At the r2SCAN level, GaAs (F-43m) with S on 1.56% of the As sites (3.4×10²⁰ cm⁻³) (periodic array of neutral dopants, at the undoped r2SCAN lattice, no spin-orbit coupling) (remark: not checked against measurements) shows a free-electron density normalized to the dopant density (n/N_dop) of 1.
At the rev-vdW-DF2 level, NH3 on δ-Ni2Si(100), Ni-terminated, in the b < a < c axis setting (remark: this method missed its lab check) shows an adsorption energy, with more negative values meaning stronger binding of -1.23 eV.
At the r2SCAN + one-dimensional multiphonon theory with HSE06 coupling level, a N interstitial in monoclinic HfO2 (total spin moment of 1 μB in the -2 charge state and 0 μB in the -3 charge state) (remark: one charge is never the lowest (negative U); the same atoms are lower as another defect; the carrier changes its orbital on the way; the host also self-traps holes; from an extrapolated curve; other routes probably dominate; such values missed their lab check badly, and real capture can be far faster) shows a hole capture cross section by direct multiphonon emission at 300 K for the defect in charge state -3 of 6.7e-16 cm².
According to r2SCAN + T-matrix and Boltzmann transport, a P interstitial in Ge-I (q = +1, defect density 1×10²⁰ cm⁻³, RTA at 300 K, without phonon-carrier scattering) (remark: this method missed its lab check on dopants that give free carriers) has a frequency below which phonons contribute 50% of κL of 2.3 THz and a phonon mean free path Λ corresponding to a normalized cumulative thermal conductivity of 50% of 52 nm.
According to transition-state theory on rev-vdW-DF2//r2SCAN+rVV10, the reaction [CHO2]* + MoCl5 → Cl* + [CHO2]MoCl4 at a full inhibitor layer of HCOOH (bound by HCOOH + NH2* → CHO2* + NH3; 4.3 per nm²), less one molecule per cell, on amorphous Si3N4 with 4.3 NH2 and 4.3 NH per 100 Å² of surface (A = 1.16 nm², P = 10 Pa) (remark: not checked against measurements; an unconfirmed saddle; its edge-sharing tetrahedra may be unusually reactive; one patch of a glass that a learned potential made; the slab has a lower form; with estimated vibrations) has a log10 of the forward rate constant from the adsorbed state (s⁻¹) at 400 °C of 0.5.
According to DD-r2SCAN, a Si dopant on a P site in cubic InP [F-43m] (lowest-energy configuration for each charge state) has a P_min (q = 0), lowest principal value of the elastic dipole tensor Pij (P > 0 for expansion) of -1.4 eV, an intermediate principal elastic dipole component, charge 0 (sign convention: positive = expansive) of 4.0 eV and a highest principal component of the elastic dipole tensor, P_max (charge state 0, positive for expansion of the host) of 4.0 eV.
According to HISS, the nitrogen-on-oxygen substitutional defect in amorphous indium-gallium-zinc oxide (In:Ga:Zn molar ratio of 2:3:1) (O site, originally CN = 4 with r(O–Ga) = 1.95, 2.12 Å and r(O–In) = 2.13, 2.30 Å, EC − EF = 0, w.r.t. ½N2 and ½O2) (remark: a learned potential made the glass; not checked against measurements, and a related check on crystals missed; a single hole may be bound too weakly; one site in one model) has a formation energy in charge state 0 of 4.78 eV.
According to PBE0-D3(BJ)//ωB97X-D3(BJ), the gas-phase dissociative ionization e⁻ + VO(OiPr)2 → VO(OiPr)⁺ + OiPr + 2 e⁻ (remark: not checked against measurements) has a thermochemical threshold at 0 K of 11.77 eV.